compound; symmetry; case; functional; remark; nuclear quadrupole coupling constant of ¹⁷O [MHz]; EFG asymmetry parameter η
monoclinic ZrO2; P2_1/c; Mg–Cl defect pair (Mg(Zr)–Cl(O)), charge 0, spin 1/2, on the O site with 3 Zr at a mean 2.09 Å, about C1 symmetry, nucleus: O with 3 Zr at 2.06 to 2.17 Å, 2.56 Å from the atom with the most spin; HSE; "this charge is never the stable one; the sign means little, as η is near 1"; 0.99; 0.98